Computed values

Task: estimate the transition-state theory on optB88-vdW//r²SCAN+rVV10 (no better than guessing on published processes) result for the initial uptake of tetrakis(dimethylamido)hafnium after the inhibitor acetic acid (100 Pa; a full layer wherever it stays) on clean (111) surface of copper in comparison with amorphous SiO2 bearing 4.1 OH per square nanometer (precursor at 10 Pa) (remark: r2SCAN+rVV10 missed its lab check on sticking probabilities; first steps on ideal surfaces, not a film's selectivity; one patch of a glass that a learned potential made; the limits are for a further step that takes 1 s or no time; the slab has a lower form; this approach missed its lab check on selectivity; uptake on Cu(111) is rough; uptake on SiO2 is rough).
Answer: minimum log10 ratio of the uptake rate on Cu(111) to that on SiO2 at 150 °C -16.6 and upper end of the range of log10(rate on Cu(111) / rate on SiO2) for uptake at 150 °C -7.6